First-principles data

We ran PBEsol on Ir2 Nb1 O8 W1 (Pm, monoclinic) and found that its mean distance from the Ir site to its 6 nearest neighbours is 1.995 Å.

When Ge1 Ir1 Pt5 Si5 (Pm, monoclinic) is calculated with PBE, the mean distance from the Ir site to its 6 nearest neighbours is 2.483 Å.

When Ir1 Mn1 S4 (P2₁/c, monoclinic) is calculated with PBEsol, the mean distance from the Ir site to its 6 nearest neighbours is 2.351 Å.

We ran PBE on Ir1 Mo1 Se2 Te2 (P2/m, monoclinic) and found that its mean distance from the Ir site to its 6 nearest neighbours is 2.621 Å.